ωB97M-V//ωB97X-D3(BJ) predicts that the gas-phase dissociative electron attachment e⁻ + ScCl2(NEt2) → ScCl(NEt2)⁻ (rearranged) + Cl (remark: not checked against measurements) has a thermochemical threshold at 0 K of 4.46 eV.
CCSD(T)//ωB97X-D3(BJ) predicts that the gas-phase dissociative ionization e⁻ + BMe2(NC4H8) → BMe(NC4H8)⁺ + CH3 + 2 e⁻ (ligand: pyrrolidino) (remark: not checked against measurements) has a thermochemical threshold at 0 K of 9.91 eV.
r2SCAN-D4//ωB97X-D3(BJ) predicts that dissociative electron attachment to the pyridine complex WCl₅(C5H5N) in the gas phase yielding WCl₄(C5H5N)⁻ and a neutral Cl atom (py: pyridine) (remark: not checked against measurements) has a thermochemical threshold at 0 K of 0.98 eV.
ωB97M-V//ωB97X-D3(BJ) gives the gas-phase dissociative ionization e⁻ + GeMe2(NMe2) → GeMe2 + NMe2⁺ (rearranged) + 2 e⁻ (remark: not checked against measurements; a structure keeps a stray imaginary mode) a thermochemical threshold at 0 K of 7.70 eV.